Computed values

- Ta2 adsorbed on clean wurtzite ZnO(10-10), lowest-energy isomer located, incl. any surface reaction: HSE06+D3(BJ)//r2SCAN+rVV10 (remark: the same calculation in r2SCAN+rVV10 missed its lab check; may include a change of the surface itself; it reacts with the surface, and a lower structure may well be missing; the program warned about an electronic state) Eb = [n E_adatom/slab − E_cluster/slab − (n − 1) E_slab]/n 0.16 eV
- indium zinc oxide (amorphous, 1 In per 2 Zn), O atom (bonded to 1 In and 3 Zn; 3.19 Å from the defect) at an O vacancy holding one H (charge +1; as H on metal; the missing O was bonded to 1 In and 3 Zn; nearest metals Zn at 1.9 Å, Zn at 2.0 Å, In at 2.3 Å, Zn at 2.6 Å and Zn at 3.4 Å): DFT-r2SCAN (remark: not checked against measurements; a learned potential made the glass; without the cell's charged background, about 0.2 eV higher per unit of positive charge; with the core hole its sign may differ) initial-state O 1s core-level shift (CLS) from the mean O binding energy in the defect-free film 0.05 eV, O 1s binding energy shift without final-state effects, relative to the same atom in the absence of the defect -0.01 eV
- reaction Rh(MeCp)(chd)* + O* → Rh(cyclo[C(CH2)CHCHCHCH])(chd)* + OH* on Rh(211) precovered with 7.9 O per nm², 1.78 nm² cell, chd: 1,3-cyclohexadiene: harmonic transition-state theory on optB88-vdW//rev-vdW-DF2 (remark: the same calculation in rev-vdW-DF2 missed its lab check on clean surfaces' barriers; the layer rearranges into a higher form than its reference, and a lower one may exist; an adsorbate's ring lies on the surface, and has nearly left its metal; may be too fast, as any rise to the separated fragments isn't counted) log10 of the forward rate coefficient in s⁻¹ per surface site at 200 °C, for unit coverages of the reactants 5.3, log10 of the forward rate coefficient in s⁻¹ per surface site at 300 °C, for unit coverages of the reactants 6.6, log10 of the forward rate coefficient in s⁻¹ per surface site at 400 °C, for unit coverages of the reactants 7.5
- Al3Ir in P63/mmc, free-standing 1.16 nm thick (0001) film, 9 atomic layers, both faces Al-terminated and cut 1.32 Å above the next Al/Ir layer, 300 K, current along [1-100]: PBEsol on rescaled r2SCAN geometries (remark: not checked against measurements) ballistic-limit G/W 5.95 G₀/nm, conductance per unit cross-section in the ballistic limit 0.397 ×10¹⁵ S/m², bulk-normalized ballistic conductance per area 1.50, conductivity normalised by its bulk value at the same constant τ 1.68, ratio of majority-spin to total ballistic conductance 68 %
- wurtzite GaN with Ca on 8.33% of the cation sites and Si on 8.33% of the cation sites, (0001) film at 0% biaxial strain, one quasi-random Ga40Ca4Si4N48 cell, lowest unconstrained path found for polarization reversal in 48 formula units: DFT (LDA) (remark: not checked against measurements) energy barrier to polarisation reversal, ΔEb 99.5 meV per formula unit
- GaN, complex of gallium-site silicon and a nitrogen interstitial (Si_Ga–N_i), minimum-energy configuration at every charge state: DFT-HSE06 (remark: the pair may not be bound; not checked against measurements) relaxation volume at charge +2, Fermi level at the top of the valence band 9.1 Å3, Ω_rel for q = +2 with EF at the conduction-band minimum 21.3 Å3, strain derivative of the defect formation energy, dE_f/dε, for biaxial tension in the (001) plane, q = +2, EF at the VBM -176 meV/%, dE_f/dε for uniaxial stress ∥ [100] (ε > 0 in tension, q = +2, EF = E_VBM, min. over orientations) -75 meV/%, max ∂E_form/∂ε for [100] uniaxial stress, tension positive, maximum taken over orientations, charge state q = +2, εF = VBM -29 meV/%
- Si(001)-2×1 with all other surface sites capped by H, band of the bend of GeH bonded to three Si (2 modes per cell) at the reacting site after the step H2O(g) → OH* + H* (at the two atoms of one dimer (bare Si and bare Ge)), cell covering 2.4 square nanometres: rev-vdW-DF2 (remark: not checked against measurements; the product may have lower forms) integrated IR absorption intensity per cell, polarised along the surface normal 0.6 km/mol
- Hf in P6_3/mmc, No. 194, molybdenum diffusion by exchange with a vacancy, on the Hf sublattice, in a pair with one Hf vacancy: DFT-r2SCAN m_Mo, lowest-energy state 0 μ_B, relaxation volume in the lowest-energy state -15.6 Å3, minimum Mo-Hf distance in the ground state 2.85 Å
- reactant complex of the gas-phase protolysis Co(Me-amd)2 + HCOOH → Co(Me-amd)(HCOO) + HMe-amd, quartet; HMe-amd: N,N'-dimethylacetamidine, Me-amd: N,N'-dimethylacetamidinate: r2SCAN-D4//ωB97X-D3(BJ) (remark: not checked against measurements) ΔH(298 K) relative to separated reactants -49.9 kJ/mol
- CuAu-type InGaAs2, complex of arsenic-site tellurium and the gallium vacancy (Te_As–V_Ga), In and Ga in alternate (001) planes (the real alloy is mostly random), charge -2, atom: In with 3 As at 2.62 to 2.63 Å and 1 Te at 2.80 Å, 2.8 Å from the defect: r2SCAN ΔSCF (remark: such values missed their lab check, which had only other elements; one k-point can split like atoms by about 0.3 eV) In 3d XPS chemical shift relative to the defect-free host -0.25 eV, initial-state contribution to the In 3d core-level shift relative to the perfect crystal -0.24 eV, final-state contribution to the In 3d core-level shift relative to the perfect crystal -0.01 eV
- bare monoclinic ZrO2(-111), C atom (in C4H9O; bonded to O and 3 C) of reacted tBuOH (split into C4H9O (on Zr) and H (on O)), coverage 0.75 per nm²: PBEsol ΔSCF on r2SCAN+rVV10 geometries (remark: its lab check passed, but had no case like this; other products may be lower) C 1s binding energy (referenced to the vacuum level of the adsorbate-free surface, calibrated to one measured line) 291.43 eV
- α-cristobalite SiO2(101) with 4.9 NH2 per nm², etch step (*O)2Si(OH)2 + H2O(g) → (*O)Si(OH)3 + *OH (H2O breaking the Si-O back bond; once the site has reacted with 1 H2O), computational cell spanning 1.63 nm² in the surface plane: rev-vdW-DF2//r2SCAN+rVV10 (remark: r2SCAN+rVV10 missed its lab check on barriers; the surface is metastable, as it has a lower form) Ea (from the adsorbed state) 1.41 eV, energy of the transition state with respect to the infinitely separated reactants 0.93 eV, reverse barrier 0.80 eV
- short-circuited Mo(110)/ZrO2(001)/Mo(110) capacitor with a polar Pca2_1 film, 8 cation planes thick, bcc Mo strained to fit the film, abrupt single-domain model, polarization counted from cubic fluorite, with 1/2 F added for each outermost cation at its top interface, polarized toward the top interface: PBEsol with a finer k-mesh on r2SCAN+rVV10 geometries (remark: the same calculation in HSE06 missed its lab check) EC − EF at the interface that the polarisation points away from 1.18 eV, n-type SBH (polarization into the interface) 1.32 eV, hole injection barrier at the electrode from which the polarization points away 2.65 eV, depth of the valence-band maximum below the electrode Fermi level (P toward the interface) 2.51 eV
- interstitial Zn near the interface of amorphous SiO2 on amorphous InGaZnO4 (model 2), 0.7 Å into the amorphous SiO2 from interface 1, bonded to 4 O at charge +2, bonded to 4 O at charge 0, Fermi level at the VBM of amorphous InGaZnO4, against hcp Zn: HISS (remark: one site in one model; includes a wider rearrangement of the stack; a hybrid's energy for a metal is a doubtful reference; not checked against measurements) defect formation energy in charge state +2 -6.65 eV, defect formation energy in charge state 0 -0.01 eV
- Co in P6_3/mmc, No. 194, ledge along [1-210] characteristic of vicinal planes tilted towards (10-10) from the (10-11) face, monolayer-high step on the unreconstructed (30-32) vicinal surface, 12.5 Å wide terraces with closely spaced top two planes, edge termination second lowest in PBEsol energy, with 6-fold coordinated Co as its least coordinated atom: LDA on rescaled PBEsol geometries (remark: such dipoles came out smaller than the few measured ones) dipole moment per step-edge period μ_step (positive for a work function decrease) 0.216 D
- one Nb atom on free-standing monolayer 1H-MoS2 with O substituting both S atoms of one column, adatom binding site, substrate supercell of 81 atoms: HSE06+rVV10 on r2SCAN+rVV10 geometries highest occupied level relative to vacuum on the atom side -4.75 eV, LUMO energy relative to the vacuum level on the atom's side -4.04 eV
- interstitial Mo in amorphous Ge2As3Se5, defect charge +4, EF at mid-gap, mean over cells (lowest-energy site in each): DD-PBE0 on r2SCAN geometries (remark: not checked against measurements; a learned potential made the glass; charge or spin leaves the guest in some cells; an electronic state is unsure; the guest binds to a flaw of the glass in some cells) solution energy relative to a free molybdenum atom -2.36 eV
- V in Im-3m, No. 229, chlorine in an interstitial position (Cl_i), energetically preferred site, Cl with 6 neighboring V, referenced to Cl2 gas: PBEsol on rescaled r2SCAN geometries (remark: not checked against measurements; run without spin, though r2SCAN would give the crystal moments) solution energy E_sol excluding zero-point energy 0.71 eV, ΔE_sol (with r2SCAN ZPE correction) 0.76 eV
- rhombohedral perovskite LaAlO3, lanthanum-site silicon (Si_La), chemical potentials referenced to the elemental phases: DFT-HSE06 (remark: a hybrid suits this metal reservoir poorly; not checked against measurements) defect formation energy at mid-gap 5.80 eV, q minimizing the formation energy E_f(q) at EF = Eg/2 above the VBM 1 e, formation energy at the VBM for charge state +1 3.06 eV, formation energy at the VBM for charge state -1 10.27 eV
- thermal ALD of ScSi on Sc/Si-terminated ScSi(010) (axes c < a < b) from Sc(acac)3, then Si3H8, doses: 10 Pa for 2 s then 100 Pa for 10 s, with 5 s purges, acac: acetylacetonate: a mean-field microkinetic model on optB88-vdW//rev-vdW-DF2 (worse than guessing on published processes) (remark: this model missed its lab check; the model has no silicide that is richer in Si; the precursor already loosens a ligand as it lands; the model has no sink for the precursor's carbon, so any that stays limits growth; no growth of ScSi, with solid C favoured; that may be false, as this functional puts deposition too far uphill) net Sc atom uptake per ALD cycle at 300 °C 0.00 atoms/nm²
- Ni2Al3 in P-3m1, No. 164, freestanding 0.42 nm thick membrane with (10-10) surface orientation, made, thickness 4 atomic layers, two Al-terminated surfaces, T = 300 K, I ∥ [1-210]: RPBE on rescaled r2SCAN geometries (remark: not checked against measurements; very sensitive to the Fermi level) ballistic-limit G/W 2.63 G₀/nm, conductance per unit cross-section in the ballistic limit 0.482 ×10¹⁵ S/m², bulk-normalized ballistic conductance per area 0.837, conductivity normalised by its bulk value at the same constant τ 0.611
- baddeleyite-type HfO2, complex of hafnium-site tantalum and hafnium-site zirconium (Ta_Hf–Zr_Hf), charge 0, spin 1/2, about C1 symmetry, nucleus: Hf with 7 O at 2.04 to 2.25 Å, 3.42 Å from the atom with the most spin: DFT-HSE06 local spin population from Voronoi analysis 0.008 electrons, s-orbital spin population in the atom's PAW sphere 0.001 electrons, d-projected spin magnetization within the atom's PAW sphere 0.007 electrons
- MgZnSe2 in P-4m2, No. 115, lithium in an interstitial position (Li_i), ordered alloy: DFT-HSE06 (remark: a lower state may be missing; this method missed its lab check) most positive thermodynamically stable charge state 1 e, lowest thermodynamically stable charge state 0.00 e
- the second transition state in the aqueous cleavage of the Si-Ge bond of SiH2(OH)-GeH3 (a cluster model of SiGe) by NH2O⁻, 3 further explicit waters, etchant at 1 mol/L, associative path; at this point: Si-Ge breaks: ωB97M-V/SMD//B3LYP-D4 bond order (Wiberg) of the Si–Ge linkage to the departing fragment 0.36, IAO charge on the central Si atom 1.24 e, IAO partial charge of the leaving germanium atom -0.28 e
- Ru in P6_3/mmc, No. 194, adsorbed P* on the (0001) facet, close-packed A step (square-faceted riser), non-reconstructed (01-19) vicinal with terraces of mean width 10.5 Å bounded alternately by A and B steps, P midway between steps at an fcc hollow site with 3 terrace Ru neighbors, line density 1 P per 8.1 Å of step: DFT-PBEsol vertical distance above the unrelaxed terrace plane 1.72 Å, shortest P-Ru interatomic distance 2.31 Å
- 4-atom Zn cluster on TiN(111) capped by 1 ML O occupying the N sites of the following layer, lowest-energy structure found, unreacted with the surface: r2SCAN+rVV10 (remark: this method missed its lab check; a larger cell may hold a lower, longer shape; an idealized termination) Eb = [n E_adatom/slab − E_cluster/slab − (n − 1) E_slab]/n 0.83 eV, E_detach (one atom to an isolated adatom) 0.96 eV, ΔE per atom relative to bulk metal 0.69 eV, Eb = (E_slab + n E_atom − E_cluster/slab)/n 0.99 eV, energy to split into supported clusters of 2 and 2 atoms 1.03 eV
- In-Ga-Zn oxide (amorphous, 3:2:1 metal atomic ratio), Zn atom (bonded to 4 O; 3.75 Å from the defect) at an O vacancy (charge 0; the missing O was bonded to 1 In, 1 Ga and 1 Zn; nearest metals Zn at 1.6 Å, Ga at 1.6 Å, In at 2.2 Å, Ga at 3.2 Å and Ga at 3.7 Å): DFT-r2SCAN (remark: not checked against measurements; a learned potential made the glass; with the core hole its sign may differ) initial-state Zn 1s core-level shift (CLS) from the mean Zn binding energy in the defect-free film 0.20 eV, Zn 1s binding energy shift without final-state effects, relative to the same atom in the absence of the defect -0.02 eV
- TaCl5 adsorbed on the CH3CH(CH2)CH3-precovered Al-terminated Al3Ta(110) surface (3.6 CH3CH(CH2)CH3/nm²), 1.4 nm² of surface per periodic cell: optB88-vdW//rev-vdW-DF2 (remark: a rough estimate, and no saddle; the path's top lies elsewhere) molecular penetration barrier of the covering layer, gas-phase reference 0.50 eV
- wurtzite AlN in P63mc, Cl on N's site, net spin 1 μB at charge +1 and 0 μB at charge 0, in a metastable form at charge 0: HISS (remark: such values missed their lab check) photoluminescence linewidth at 0 K for recombination of a valence-band hole with the defect in charge state 0 0.72 eV
- amorphous In-Ga oxide (In:Ga = 1:5), O atom (bonded to 3 Ga at 1.83 to 1.91 Å) (the higher in coupling of 2 such), defect-free, quenched sample 7: LAK on r2SCAN geometries (remark: such values missed their lab check; a learned potential made the glass) C_Q (e²qQ/h) of ¹⁷O 4.88 MHz
- In-Ga-Zn oxide (amorphous, 1:4:1 metal atomic ratio), O atom (of a hydroxyl; neighbours Ga at 1.89 Å (which has 5 O), Ga at 1.90 Å (4 O); H at 1.002 Å; 1.0 Å from the defect) at interstitial H (charge -1; as a hydroxyl; nearest metals Ga at 2.3 Å, Ga at 2.4 Å, Ga at 2.6 Å, Ga at 2.7 Å and Ga at 2.8 Å): LAK on r2SCAN geometries (remark: such values missed their lab check; a learned potential made the glass; metals trap two of the electrons, and in HSE06 such forms are almost never as stable as charge +1; includes a lasting rearrangement of the glass) C_Q (e²qQ/h) of ¹⁷O 5.66 MHz, quadrupole asymmetry parameter η 0.58
- gaseous V(C16H22Si2) (C16H22Si2 has SMILES C[Si](C)(c1ccccc1)[Si](C)(C)c1ccccc1), from the crystal with space group Pnma, 4 formula units per primitive cell: rev-vdW-DF2 net dipole moment 0.02 D, mean distance between bonded vanadium and carbon atoms 2.191 Å